Computed values

compound & case & theory & remark & quadrupole coupling C_Q of ¹¹⁵In [MHz] & field-gradient asymmetry η \\
\hline
InGaZnO4 (amorphous, quench rate = 3 K/ps) & In atom (bonded to 6 O; 3.70 Å from the defect) at an O vacancy (charge +2; the missing O was bonded to 2 Ga and 1 Zn; nearest metals Ga at 1.9 Å, Ga at 2.0 Å, Zn at 2.7 Å, Zn at 2.8 Å and Zn at 3.2 Å) & r²SCAN & such values missed their lab check, which had only other elements; a learned potential made the glass & 178 & 0.57 \\